DFT results

AlB5N6 in P3m1
functional: r2SCAN
lowest optical-branch frequency at the BZ center (negative for an imaginary mode): 163.6 1/cm
average κL at 300 K: 210.2 W/mK
κph(300 K) perpendicular to the c axis: 270.3 W/mK
direction-averaged lattice contribution to the thermal conductivity at 300 K with every element isotopically pure: 263.2 W/mK

Fe₃GaSi₂ in No. 191
functional: r2SCAN
mean density of states in a window of roughly ±0.4 eV centred on EF: 0.349 states/eV per atom
maximum atom-resolved spin moment: 2.030 Bohr magnetons

ordered Al₀.₂₅Ga₀.₇₅Sb₀.₇₅As₀.₂₅ in No. 6
functional: r2SCAN
formation enthalpy: -0.3 eV per atom

TaPtTl in F-43m
functional: LDA
electron effective mass m*: 0.72 m_e

HgNi in No. 221, -2.25% biaxial (001) strain at constant perpendicular cell length
functional: HISS
mean density of states in a window of roughly ±0.2 eV centred on EF: 0.330 states/eV per atom
mean Fermi velocity ⟨vF⟩: 10.38 10⁵ m/s
energy relative to the unstrained structure: 13.73 meV per atom
direction-averaged in-plane stress σip (positive for tension): -7.101 GPa

InAl2P3 in P3m1, -0.5% biaxial strain in the (0001) plane
functional: PBEsol on HSE06 bands with spin–orbit coupling
isotropic average of the electron mobility at T = 300 K: 337.4 cm²/Vs
average electron mobility μe parallel to the strain plane at 300 K: 337.9 cm²/Vs
electron mobility perpendicular to the strained plane at 300 K: 336.4 cm²/Vs
isotropically averaged hole mobility (T = 300 K): 109.4 cm²/Vs
mean in-plane hole mobility at 300 K (plane of strain): 154.9 cm²/Vs
hole mobility μ⊥ at 300 K (perpendicular to the strain plane): 18.42 cm²/Vs

ordered AlSeBr₀.₂₅Cl₀.₂₅I₀.₅ in No. 1
functional: r2SCAN+D3(BJ)
formation enthalpy: -1.1 eV per atom

SrLaNS in R3m
functional: PBEsol
θD^el: 336.8 K

Ca₂GeS₃ in No. 164
functional: r2SCAN
electron effective mass m*: 0.37 m_e

WSi₅C₆ in No. 156
functional: r2SCAN
lowest optical-branch frequency at the BZ center (negative for an imaginary mode): 82.32 1/cm

AuGaS₂ in No. 122
functional: r2SCAN
volume: 21 Å³/atom

Li₂NaZnF₆ in No. 225
functional: rMS-RPBEl
theoretical band gap: 0.0 eV

Ga2AlB2P5 in Cm
functional: MACE-MPA-0 (machine-learned potential)
formation enthalpy: -0.2 eV per atom

ZrS₂ (zirconium disulfide) in No. 166
functional: r2SCAN+rVV10
volume: 23 Å³/atom

CaGeTe₂ in No. 166
functional: PET-OMat-S (machine-learned potential)
formation enthalpy: -0.8 eV per atom

ordered W₀.₇₅Mo₀.₂₅S₀.₇₅Se₁.₂₅ in No. 156
functional: PBEsol+DMFT
theoretical band gap: 0.7 eV

Ti₅Au in No. 65
functional: r2SCAN
lowest optical-branch frequency at the BZ center (negative for an imaginary mode): 96.43 1/cm

Ta₅Hg in No. 123, in the Zr₅Hg lattice
functional: r2SCAN
mean NN distance: 2.927 angstrom
avg. NN distance at the Ta site (12 neighbors): 3.104 angstrom

Ge₆Se₂Te₃S in No. 5, in the Sn₆Se₂Te₃S lattice
functional: SevenNet-l3i5 (machine-learned potential)
remark: without LO-TO splitting
highest optical phonon frequency at Γ: 278 1/cm

AgMg₅ in No. 189
functional: MACE-MPA-0 (machine-learned potential)
Γ-point frequency of the computational cell's topmost phonon branch: 250.4 1/cm

LiNbO3-type NiPbO₃
functional: PBEsol
remark: doubtful: the cells may be in different spin or electronic states, so their differences needn't come from the stated change
mean density of states in a window of roughly ±0.2 eV centred on EF: 0.440 states/eV per atom

CsCl-type IrAl, uniaxially strained by -2.25% along [001], zero transverse strain
functional: PET-OMat-S (machine-learned potential)
energy relative to the unstrained structure: 7.846 meV per atom
stress along the uniaxial loading direction (positive for tension): -8.639 GPa

Mg2La3In in P4/mmm
functional: r2SCAN
volume: 31 Å³/atom

La₂Hf₂O₅Se₂ in No. 139
functional: MACE-MPA-0 (machine-learned potential)
K0: 99 GPa